compound; space group; case; theory; remark; result
Al; Fm-3m; cleavage through a sheet of Co on Al sites in the (111) plane, 3.63 Co per nm² or 1 per 4 primitive cells of the plane, neutral cell, cut between atomic planes 2.30 Å apart; DFT (r2SCAN); -; "traction (at a rigid opening of 0.25 Å) 12.5 GPa; traction (at a rigid opening of 0.45 Å) 15.7 GPa; traction (at a rigid opening of 0.51 Å) 15.9 GPa; traction (at a rigid opening of 0.65 Å) 15.2 GPa; traction (at a rigid opening of 0.9 Å) 12.2 GPa; traction (at a rigid opening of 1.4 Å) 6.67 GPa"
bare Cu(111) surface; -; "reaction HfCl4 → HfCl3* + Cl* at a full inhibitor layer of 1,3-dimethylimidazol-2-ylidene (bound by IMe → C5H7N2* + ½ H2; 3.4 per nm²), less one molecule per cell,, supercell area of 1.48 nm²"; r2SCAN+rVV10; "not checked against measurements; the inhibitors move aside, over an unknown barrier"; "transition-state energy (relative to the separated reactants) -0.94 eV; activation barrier (from the adsorbed state) 0.38 eV; shift of the transition-state energy by the inhibitor (inhibited less uninhibited surface, each at its best site) 0.17 eV; reaction energy (from the separated reactants to the adsorbed products) -1.38 eV"
LiRuSn4; I4/mcm; r2SCAN structure; r2SCAN + Boltzmann transport with a constant mean free path; "this method missed its lab check; so anisotropic that a polycrystal's value can lie far from the mean"; "ordinary weak-field Hall coefficient at 295 K (negative if electron-like) (field along a) 6.86 ×10⁻¹⁰ m³/C; ordinary weak-field Hall coefficient at 295 K (negative if electron-like) (field along c) 16.0 ×10⁻¹⁰ m³/C; ordinary weak-field Hall coefficient at 295 K (negative if electron-like) (averaged over directions) 9.91 ×10⁻¹⁰ m³/C"
O-covered RuAl(110) at a coverage of 4.0 O atoms/nm², starting from the clean surface; -; removal of one surface atom as Ru(g), cell area 1.00 nm²; rev-vdW-DF2//r2SCAN+rVV10; "not checked against measurements; an upper bound; r2SCAN+rVV10's magnetism here may be an artefact; this coverage is unstable against its neighbours, or a lower structure was missed"; removal energy (at the easiest site found, with any ligands taken from the surface) 7.32 eV
amorphous In-Zn oxide (In:Zn = 1:2); -; "In atom (bonded to 6 O; 3.86 Å from the defect) at an O vacancy holding one H (charge -1; as H on metal; the missing O was bonded to 2 In and 2 Zn; nearest metals Zn at 1.9 Å, Zn at 2.0 Å, In at 2.2 Å, In at 2.4 Å and Zn at 3.3 Å)"; LAK on r2SCAN geometries; "such values missed their lab check, which had only other elements; a learned potential made the glass; it may ionize in a larger cell; metals trap two of the electrons, and in HSE06 such forms are almost never as stable as charge +1; the sign means little, as η is near 1"; quadrupole coupling C_Q of ¹¹⁵In 89 MHz
HfZrO4; Pc; vacancy of Hf next to a vacancy of O, polar orthorhombic phase, Hf and Zr in alternate (001) planes, charge -3, spin 1/2, on the O site with 2 Hf and 1 Zr at a mean 2.11 Å, about C1 symmetry, nucleus: Zr with 6 O at 2.02 to 2.28 Å, with the most spin; DD-PBE0 on HSE06 geometries; -; net spin on the atom (in its Voronoi cell) 0.391 electrons
the gas-phase ion-pair formation e⁻ + SnEt2Cl2 → SnEtCl2⁻ + C2H5⁺ + e⁻; -; -; ωB97M-V//ωB97X-D3(BJ); not checked against measurements; thermochemical threshold energy at 0 K 7.62 eV
gas-phase reaction SnCl4 + H2O → SnCl3(OH) + HCl; -; -; ωB97M(2)//PBE0-D3(BJ); not checked against measurements; reaction enthalpy at 298 K 52.4 kJ/mol